Calculated properties

1. amorphous InGaZnO4 (cooled at 270 K/ps), Ga atom (bonded to 4 O; 2.26 Å from the defect) at interstitial H (charge -1; as a hydroxyl; nearest metals Ga at 2.3 Å, Ga at 2.3 Å, Zn at 2.4 Å, Zn at 2.5 Å and In at 3.2 Å): r²SCAN (remark: such values missed their lab check; a learned potential made the glass; metals trap two of the electrons, and in HSE06 such forms are almost never as stable as charge +1; includes a lasting rearrangement of the glass; the sign means little, as η is near 1) ⁷¹Ga quadrupolar coupling constant C_Q -17.3 MHz, electric field gradient asymmetry parameter 0.97